Calculated properties

Crystal	System	Method	Remark	Result
clean (010) face of orthorhombic NiSi (Pnma, shortest axis b)	surface Ni atom (bonded to 4 Si, and to Si of the adsorbate; level with the adsorbate-free surface's top heavy atom) beside reacted SiCl2 (split into ClSi (on Ni and Si) and Cl (on Si)), surface coverage 0.89 nm⁻²	PBEsol ΔSCF on r²SCAN+rVV10 geometries	its lab check passed, but had no case like this; the thin slab distorts; the surface is metastable, as it has a lower form; its calibration, in a metal, may not carry over; other products may be lower	Ni 2p3/2 core-level binding energy (CLBE, Fermi-level reference, aligned to one measured peak) 853.24 eV
clean (110) surface of NiAl	surface Ni atom (bonded to H, 6 Al and 4 Ni, and to Si of the adsorbate; 0.1 Å above the adsorbate-free surface's top heavy atom; one of 2 alike) beside intact adsorbed SiH3Cl, surface coverage 1.08 nm⁻²	RPBE ΔSCF on r²SCAN+rVV10 geometries	its lab check passed, but had no case like this; partly dissociated, with a bond stretched by over 18%; at best metastable, as a reacted form is lower	Ni 2p3/2 core-level binding energy (CLBE, Fermi-level reference, aligned to one measured peak) 853.37 eV; Ni 2p3/2 binding energy shift relative to the substrate peak 0.49 eV